First-principles data

| Crystal | Symmetry | Case | Theory | Remark | Result |
|---|---|---|---|---|---|
| InGaZnO4 | P2/m, no. 10 | vacancy–N defect pair (V_In–N_O), chemically ordered cations, lowest-energy relaxed structure in each charge state | HSE | depends on the cell's size; the supercell may bias an open shell's anisotropy; a charge isn't stable at this strain; not checked against measurements | CTL (+2/+1) referenced to the valence band edge, cell volume changed hydrostatically by +1.5% 2.474 eV; defect level E(+2/+1) − Ev, uniaxially stressed along [100] to -1% strain 2.372 eV |
| CuAu-I ordered In0.5Ga0.5As | P-4m2, no. 115 | As-on-Ga antisite defect, ordered alloy, lowest-energy configuration for each charge state | HSE | a charge isn't stable at this strain; not checked against measurements | CTL (+1/0) referenced to the valence band edge, cell volume changed hydrostatically by +1.5% 0.542 eV; ε(+1/0) − E_VBM at +2% biaxial (001) strain 0.537 eV |